DFT results

α-cristobalite SiO2(101) surface with 4.9 single silanol groups/nm², reaction O-H* + SiH3Cl → O-SiH3* + HCl (first ligand exchange), 1.63 nm² cell
functional: rev-vdW-DF2//r2SCAN+rVV10
remark: r2SCAN+rVV10 missed its lab check on barriers
E_act (adsorbed reactants → TS): 0.79 eV
transition-state energy relative to the separated reactants: 0.43 eV
reverse energy barrier from the product state before desorption: 0.73 eV
overall Ea (max. rise from any state to a later state, incl. desorption): 0.79 eV